Computed values

[DFT-r2SCAN] Zn2SnO4 (P4122) with Hf on 3.12% of the Zn sites (7.7×10²⁰ cm⁻³), periodic array of neutral dopants, site beside 6 O, at the undoped r2SCAN lattice (remark: the same calculation in HSE06 missed its lab check): optical effective mass change with SOC relative to the value without SOC (undoped host, rigid bands, equal electron count) = 0.0 %